DFT results

* Ruddlesden-Popper Ba2ZrO4 (#139), under uniaxial strain of +3% in the [001] direction, other dimensions fixed: hybrid DFT (HSE06) theoretical band gap 4.72 eV
* rocksalt RbCl (#225): HSE06@PBE theoretical band gap 6.33 eV [measured: band gap 8.5 eV (rock salt, mostly low-temperature values)]
* LiZrCoPb (#131): HSE12 theoretical band gap 0.00 eV
* C10H8Br2F2Sb2Pt (P-1): sX-LDA theoretical band gap 0.75 eV
* CuInS2 (#43), atomic ordering with I-4 symmetry: hybrid DFT (HSE06) theoretical band gap 1.24 eV [measured: CuInS2 (chalcopyrite, I-42d): band gap 1.53 eV]
* Cs2BaSrTe2F2 (#99), at a pressure of 4.5 GPa: evGW0@PBEsol theoretical band gap 2.44 eV
* N-Nb2O5 (C2/m), +3% biaxial strain in the (100) plane, other dimensions held: HISS theoretical band gap 3.69 eV [measured: unstrained Nb2O5 (U3O8 type): band gap 3.3 eV]
* SrSc2ZrO6 (#123): TASK theoretical band gap 2.15 eV
* Mo2SSe3 (#8), at a pressure of 1 GPa: DFT (LDA) theoretical band gap 0.00 eV
* AgTaO3 (#12), at a pressure of 1.5 GPa: r²SCAN-L theoretical band gap 1.95 eV
* Ag6Si (#166): HSEsol theoretical band gap 0.00 eV
* Na2HgSnCl6 (#146): evGW0@r²SCAN theoretical band gap 3.37 eV